Calculated properties

IrSnNaH6 (P3m1) was studied in r2SCAN, where its softest optical mode frequency at q = 0 (negative if unstable) equals -98.75 1/cm, its mean electronic dielectric constant ε_∞ equals 5.937 and its static refractive index n(0) averaged over directions equals 2.437.

Within PET-OMAD-S (machine-learned potential), Zn2Pd2SrBa (P-3m1) is found to have a softest optical mode frequency at q = 0 (negative if unstable) of 62.63 1/cm.

Within vdW-DF-cx, TiNb2HfN2 (Pm) (remark: doubtful: it includes the strain energy of another functional's geometry) is found to have an E_form of -1.3 eV/atom.

Within PBEsol, AlCu3 (Pmm2) is found to have a DOS near E_F (about ±0.2 eV) of 0.282 states/eV per atom, an average v_F of 9.047 10⁵ m/s, a direction-averaged ω_p of 7.620 eV and a ρ_0λ averaged over transport directions of 8.484 10⁻¹⁶ Ω m².

Ba4SSe3 (R-3m) was studied in HSE06, where its E_form equals -2.3 eV/atom.

RhYP (P-62m) was studied in vdW-DF-cx, where its DOS near E_F (about ±0.2 eV) equals 0.709 states/eV per atom.

Within PET-OMat-S (machine-learned potential), SnSi7 (Cm) (+0.8% biaxial strain in the (001) plane) is found to have an E_strain of 1.312 meV atom⁻¹ and an average in-plane normal stress (+ tensile, − compressive) of 1.203 GPa.

Zr2Te4SeS (Pm) was studied in rVV10, where its E_form equals -0.8 eV/atom.